anatase TiO2 [I41/amd, tetragonal], calcium at the titanium position (Ca_Ti)
functional: r2SCAN with HSE06 band edges
remark: further charges may be stable
(+2/-2) defect level above the top of the valence band: 0.97 eV
(+2/-2) defect level below the bottom of the conduction band: 2.67 eV

ordered ZnTe0.5Se0.5 [R3m, rhombohedral], nitrogen at the tellurium position (N_Te)
functional: HSE06
(0/-1) defect level above the top of the valence band: 0.06 eV
(0/-1) defect level below the bottom of the conduction band: 1.48 eV

Ga5As3S3 [Pmm2, orthorhombic], sulfur vacancy (V_S), Wyckoff 1b, (x, y, z) = (0, 0.5, 0.8)
functional: r2SCAN with HSE06 band edges
(0/-1) defect level above the top of the valence band: 1.43 eV
(0/-1) defect level below the bottom of the conduction band: 0.28 eV

GaN, cadmium at the gallium position paired with magnesium at the gallium position (Cd_Ga–Mg_Ga)
functional: r2SCAN
(0/-1) defect level above the top of the valence band: 0.21 eV
(-1/-2) defect level above the top of the valence band: 0.76 eV

bixbyite In2O3 [Ia-3], interstitial Ta
functional: DD-RSH-CAM
(+5/+4) defect level above the top of the valence band: 2.91 eV
(+5/+4) defect level below the bottom of the conduction band: 0.78 eV

GeS2 [P42/nmc, tetragonal], fluorine at the sulfur position (F_S)
functional: HSE06
(+1/0) defect level above the top of the valence band: 0.98 eV
(+1/0) defect level below the bottom of the conduction band: 1.28 eV
(0/-1) defect level above the top of the valence band: 1.40 eV
(0/-1) defect level below the bottom of the conduction band: 0.86 eV

SrMg2Sb2 [P-3m1, trigonal], native antimony interstitial (Sb_i)
functional: HSE06
remark: further charges may be stable
(+3/+2) defect level above the top of the valence band: 0.27 eV
(+3/+2) defect level below the bottom of the conduction band: 1.23 eV
(+2/+1) defect level above the top of the valence band: 0.42 eV
(+2/+1) defect level below the bottom of the conduction band: 1.08 eV
(+1/-1) defect level above the top of the valence band: 0.89 eV
(+1/-1) defect level below the bottom of the conduction band: 0.61 eV

clinopyroxene CaZnGe2O6 [C2/c], Al on Ge's site
functional: r2SCAN with HSE06 band edges
remark: further charges may be stable
(0/-1) defect level above the top of the valence band: 1.48 eV
(0/-1) defect level below the bottom of the conduction band: 3.02 eV